Simulation summary

According to PBE0@PBE, a (100)-oriented surface of orthorhombic CsCNS (Pnma) (7.9-Å-thick slab) has a calculated lowest direct band-gap energy E_dir of 5.867 eV.
At the PBE+D3(BJ) level, the (11-20) surface of In3Al2AsSb4 (R3m) (6.7 Å film) shows a calculated lowest direct band-gap energy E_dir of 0.354 eV.